Simulation summary

At the r2SCAN ΔSCF on r2SCAN+rVV10 geometries level, a C atom (in C6H18N3O3Zr; bonded to 2 H, N and O) of the adsorbed product of the step O-Zr(NMe2)3* + O3 → O-Zr(NMe2)2(NMeCH2-OOOH)* (earlier: Zr(NMe2)4 binds at O-H and loses NMe2 as HNMe2) on (101) face of alpha-cristobalite SiO2 carrying 4.9 hydroxyls per square nanometre as single silanols (surface coverage 0.61 nm⁻²) (remark: its lab check passed, but had no case like this; the product may have lower forms) shows a C 1s core-level binding energy (CLBE, from the surface's pre-adsorption vacuum level, aligned to one measured peak) of 292.63 eV.

According to DFT (r2SCAN), an O atom (bonded to 1 In and 2 Ga; 3.81 Å from the defect) at interstitial H (charge +1; as a hydroxyl; nearest metals Ga at 2.3 Å, Zn at 2.5 Å, In at 2.6 Å, Ga at 3.0 Å and In at 3.2 Å) in amorphous indium gallium zinc oxide with an atomic ratio of In:Ga:Zn = 2:3:1 (remark: not checked against measurements; a learned potential made the glass; without the cell's charged background, about 0.2 eV higher per unit of positive charge; with the core hole its sign may differ) has an initial-state ΔBE(O 1s) vs. the O mean in the defect-free film of 0.62 eV and a ΔE_B(O 1s, initial state) with respect to the same site in the defect-free cell of 0.65 eV.

At the DD-r2SCAN level, a carbon–gold defect pair (C_i–Au_Si) in Si (silicon) (net spin moment: 0 μB for charge -1, 1 μB for charge -2) (remark: the same atoms are lower as another defect; the spin is unsure; may be a broken-symmetry spin state; such barriers missed their lab check, and real ones can be far lower) shows a height of the crossing point above the initial-state minimum in the configuration coordinate diagram, electron capture at q = -1 of 0.00 eV, an electron capture barrier from Marcus theory (initial charge state -1) of 0.00 eV and a non-radiative hole-capture barrier by Marcus theory, starting from charge state -2 of 2.45 eV.

According to DFT (r2SCAN), a cadmium dopant on a beryllium site in bromellite (beryllium oxide) has a Bader charge of the Cd atom in charge state 0 of 1.23 e, a Bader charge of the Cd atom in charge state -1 of 0.72 e and a Bader charge of the Cd atom in charge state -2 of 0.14 e.

At the hybrid DFT (HSE06) level, an oxygen–titanium defect pair (O_i–Ti_Hf) in o-hafnium oxide [Pca2_1, No. 29] (charge -1, spin 1/2, about C1 symmetry, nucleus: Ti with 7 O at 1.86 to 2.44 Å, part of the defect, 2.96 Å from the atom with the most spin) (remark: this charge is never the stable one; the electron may be partly the host's own) shows a Voronoi spin population of the atom of -0.016 electrons, a l = 0 projected spin population in the atom's PAW sphere of -0.001 electrons, a spin-up minus spin-down p occupation in the atom's PAW sphere of -0.001 electrons and a N_d↑ − N_d↓ in the atom's PAW sphere of -0.016 electrons.

According to RPBE//r2SCAN+rVV10, the reaction AsH* → As* + H* (decomposition of an adsorbed fragment; the group's H moves to a surface Ge atom that is three or more bonds from its site) bridging neighbouring atoms of two dimers in one row (Ge and Ge) on Ge(001)-(2×1) with no spectator adsorbates around the reaction site (surface cell area 2.56 nm²) (remark: r2SCAN+rVV10 missed its lab check on barriers; a spin crossing wasn't calculated; its electronic state is in doubt; other bonds change too; the surface rearranged as it relaxed) has a reaction barrier of 1.21 eV and an activation energy of the reverse reaction of 1.40 eV.

At the r2SCAN+rVV10//rev-vdW-DF2 level, the elementary step *SiI3CH3 → *SiI2CH3 + *I on tetragonal-phase MoSi2(110) with mixed Mo/Si termination (remark: not checked against measurements) shows a Δ_rE for separately adsorbed species of -0.71 eV.

According to DFT (r2SCAN), Os in solid solution in Mo2C (dimolybdenum carbide) [Pbcn, No. 60] (rich limits from the elemental reference phases or the onset of spontaneous vacancy formation, neglecting secondary compound phases) (remark: not checked against measurements) has an equilibrium E_a for interstitial diffusion from the ground-state site, Mo-rich of 5.60 eV and an equilibrium E_a for interstitial diffusion from the ground-state site, C-rich of 5.85 eV.

At the HSE06 at r2SCAN's lattice level, a beryllium–boron defect pair (Be_Ga–B_Ga) in GaN (gallium nitride) (Cs-symmetric defect, net charge 0) shows a ⟨d(B–N)⟩ over 3 N neighbors of the defect B of 1.634 Å and a ⟨d(Be–N)⟩ over 3 N neighbors of the defect Be of 1.704 Å.

At the B2GP-PLYP-D3(BJ)//ωB97X-D3(BJ) level, the gas-phase dissociative ionization e⁻ + Ge(NMe2)2 → Ge(NMe2) + NMe2⁺ (rearranged) + 2 e⁻ (remark: not checked against measurements) shows a thermochemical threshold E_th(0 K) of 8.66 eV.

According to DFT (r2SCAN), a molybdenum dopant on an aluminum site in Ga7AlAs8 [F-43m, No. 216] (atomically ordered alloy) has a d_min(Mo–As), q = +1 of 2.48 Å, a Mo displacement from the ideal lattice site, charge state +1 of 0.05 Å, a d_min(Mo–As), q = -1 of 2.43 Å and a Mo displacement from the ideal lattice site, charge state -1 of 0.01 Å.

At the DD-r2SCAN level, a hydrogen–vacancy defect pair (H_i–V_N) in beta-silicon nitride (N site, CN = 3 (Si), d_avg = 1.74 Å, M = 1 μB (q = -1), 0 μB (q = -2), metastable at q = -1) (remark: one charge is never the lowest (negative U); such barriers missed their lab check, and real ones can be far lower) shows a height of the crossing point above the initial-state minimum in the configuration coordinate diagram, electron capture at q = -1 of 0.80 eV, an electron capture barrier from Marcus theory (initial charge state -1) of 0.81 eV and a non-radiative hole-capture barrier by Marcus theory, starting from charge state -2 of 1.92 eV.

At the B3LYP-D4/C-PCM level, the second intermediate in the aqueous cleavage of the Sn-O bond of Sn(CH3)(OH)2-OSn(OH)2CH3 (a cluster model of a tin-oxo resist) by HF2⁻ (3 further explicit waters, etchant at 1 mol/L, a path on which the metal first binds the new group; at this point: with the bond whole and a new group other than water on the metal) shows a r(Sn–O_leaving) of 2.214 Å.

According to HSE06 on r2SCAN+rVV10 geometries, monolayer SnTe in the SnS structure (with +2% strain applied along zigzag at constant armchair lattice parameter, initialized polar and then relaxed) (remark: not checked against measurements) has a calculated energy band gap of 1.18 eV.

At the hybrid DFT (HSE06) level, a regular Si-Si bond with added OH near the interface of Si4O5N2 on Si(001) (1.0 Å into the Si from interface 1) (remark: one site in one model; its rebonding leaves an atom further out short of a bond; the defect moves or rebonds away from this site) shows a total spin moment in charge state 0 of 1 Bohr magnetons and a maximum Hirshfeld spin moment on a single atom (Si), charge state 0 of 0.46 Bohr magnetons.

According to hybrid DFT (HSE06), Mn migration by the interstitial mechanism in cubic Sc2O3 [Ia-3] (path: the lowest for long-range travel, charge +3) (remark: a rival form or path lies close; not checked against measurements) has an activation volume for migration (positive when the barrier increases with pressure) of 5.7 Å3.